PtAg3 in R-3m, (11-20) surface, 7.0 Å film | HISS | computed energy gap: 0.0 eV
Yb2AgAuIn4 in No. 38 | r2SCAN | computed energy gap: 0.0 eV
RbTlLaInO4 in No. 10 | HSE06 | computed energy gap: 2.2 eV
CrRh2, (010) film, about 14 Å thick ({10-10} on the underlying hexagonal axes), with Ir for the outermost Rh | BLYP | computed energy gap: 0.0 eV